Compound  Symmetry  System  Method  Remark  Result  experiment
HfN$_3$NbZr  Imm2  ε_[100] = -2%, uniaxial  DFT-PBEsol  -  lattice constant a 3.102 Å; b lattice parameter 4.463 Å; length of lattice vector c 9.637 Å; mass per unit volume 10.07 g/cm^3; mean NN distance 2.208 Å; shortest Hf–neighbor distance in the first coordination shell 2.172 Å  -
willemite-II silicon nitride  -  -1% (111) biaxial strain  HSE06@PBE  -  computed E$_g$ (direct) 5.666 eV  unstrained Si3N4 (c (cubic), Fd-3m): band gap = 4.8 eV
Bi$_2$FeO$_6$Ru  R3  ε_[0001] = -0.8%, uniaxial  DFT-PBE  -  lattice constant a 5.671 Å; length of lattice vector c 13.78 Å; mass per unit volume 8.707 g/cm^3; mean NN distance 2.089 Å; shortest Ru–neighbor distance in the first coordination shell 2.048 Å; longest Ru bond length in the first coordination shell 2.057 Å  -
trigonal selenium  P3$_2$21  +1% biaxial (0001) strain at constant perpendicular cell length  PBE+D3(BJ)  doubtful: it relaxed to a cell whose proportions differ from the given one's by over 8%  computed band gap 0.50 eV  unstrained Se (P3121): band gap = 1.79 eV